formula & space group & system & functional & remark & result \\
\hline
La2Co3NiSi4 & P-4m2 & neutral Co vacancy (site 1 of 3), 30-atom cell, from the pure elements & SevenNet-l3i5 (machine-learned potential) & - & formation enthalpy 1.4 eV \\
Ba4Mg2RhCu & P-6m2 & Ag substituting for Cu, 1 in 4 & MACE-MPA-0 (machine-learned potential) & - & substitution energy -0.5 eV \\
AlB2-type tantalum diboride & - & $\mathrm{Ce_{Ta}}$, 12.5% Ce substitution & optB88-vdW & - & density of states N(E) averaged over approximately E$_F$ ± 0.4 eV 0.358 states/eV per atom \\
Pd$_6$Ge$_2$As & P31m & $\mathrm{Al_{Ge}}$, 1 out of 12 & r2SCAN+rVV10 & doubtful: it includes the strain energy of another functional's geometry & substitution energy -1.1 eV \\
In$_2$Pd & I4/mcm & neutral $\mathrm{V_{Pd}}$, 24-atom host supercell, Pd-rich regime & r²SCAN & - & formation enthalpy 1.6 eV \\
Cu$_8$Ni & I4/mmm & $\mathrm{Mn_{Cu}}$ (next to 10 Cu and 2 Ni), 1 out of 24 & SOGGA & - & density of states N(E) averaged over approximately E$_F$ ± 0.4 eV 0.378 states/eV per atom; near-E$_F$ spin polarization -3.37 %; total spin magnetic moment of the cell 3.93 μ_B; largest local spin magnetic moment μ$_{spin}$ 3.420 μ_B \\
VGaCGe & - & freestanding sheet & r²SCAN & - & lattice parameter along the a axis 2.884 angstrom; average nearest-neighbor distance 2.238 angstrom; vertical distance between the top and bottom atoms 4.710 angstrom; average distance from Ga to its 9 nearest neighbors 2.830 angstrom \\
Al$_2$Ga$_8$Zn & Cmmm & $\mathrm{Hg_{Al}}$, 1 out of 6 & GGA-PBEsol & doubtful: it relaxed to a cell whose proportions differ from the given one's by over 8% & density of states N(E) averaged over approximately E$_F$ ± 0.4 eV 0.380 states/eV per atom \\
CoPd4Al5 & P4/mmm & (101) surface, 8.7 Å film & r²SCAN & - & computed energy gap 0.0 eV \\
Al$_3$PdCa$_2$ & P6$_3$/mmc & (10$\bar{1}$0) surface plane, d$_{slab}$ = 14.5 Å & r2SCAN+SOC & doubtful: it includes the strain energy of another functional's geometry & surface energy γ 0.9 J m⁻² \\
SrAuZn & Pnma & - & LDA & - & density of states N(E) averaged over approximately E$_F$ ± 0.4 eV 0.559 states/eV per atom \\
ordered Pb$_2$CdS$_{1.5}$Se$_{1.5}$ & C2/m & (010) surface plane, d$_{slab}$ = 18.5 Å & HISS+SOC & doubtful: it includes the strain energy of another functional's geometry & surface energy γ 0.3 J m⁻² \\
GaHf$_5$Sb$_3$ & P6$_3$/mcm & $\mathrm{Al_{Ga}}$, 1 out of 4 & HSE & - & density of states N(E) averaged over approximately E$_F$ ± 0.4 eV 0.330 states/eV per atom \\
Zn4Ga6Al5In & C2/m & - & r²SCAN & - & computed energy gap 0.0 eV \\
Ga$_2$Mn$_2$Si & P$\bar{3}$m1 & (0001) surface plane, d$_{slab}$ = 10.0 Å & vdW-DF-cx & - & net spin moment 0.9 μB/atom \\
sodium tetrathiotantalate (Na$_3$TaS$_4$) & I$\bar{4}$2m & $\mathrm{Nb_{Ta}}$, 1 out of 5 & r2SCAN+rVV10 & doubtful: it includes the strain energy of another functional's geometry & substitution energy 0.2 eV \\
HfZrC & P3m1 & O substituting for C, 1 in 9 & OFR2 & - & substitution energy -3.3 eV \\
vanadium (V) & Pm$\bar{3}$n & neutral $\mathrm{v_{V}}$ (12-fold site), 32-atom supercell, referenced to the pure elements & MEAM (force field) & - & formation enthalpy 2.2 eV \\
Co2WSi2 & I4/mmm & (100) surface, 5.3 Å film & r2SCAN+rVV10 & - & surface energy γ 2.8 J m⁻² \\
Hf4TaSe10 & P-3m1 & Bi substituting for Hf (site 1 of 2), 6.25% Bi & r2SCAN+D3(BJ) & - & lattice parameter along the a axis 3.719 angstrom; c-axis lattice parameter 31.04 angstrom; mean distance between the dopant and its 6 nearest neighbours 2.796 angstrom; change in cell volume per atom 0.929 % \\
MoVC & P3m1 & (11$\bar{2}$0) surface plane, d$_{slab}$ = 7.4 Å & HSE & - & work function φ 3.8 eV \\
Mo$_3$V$_2$Nb$_4$ & P$\bar{3}$m1 & (11$\bar{2}$0) surface plane, d$_{slab}$ = 9.0 Å & r²SCAN & doubtful & density of states N(E) averaged over approximately E$_F$ ± 0.2 eV 1.067 states/eV per atom \\
Al$_3$Cu$_2$ & P$\bar{3}$m1 & $\mathrm{Pb_{Cu}}$, 1 out of 12 & LAK & doubtful: it includes the strain energy of another functional's geometry & substitution energy 3.9 eV \\
AlGa$_2$NAs$_2$ & P3m1 & - & r²SCAN & - & lattice parameter along the a axis 3.757 angstrom; c-axis lattice parameter 18.44 angstrom \\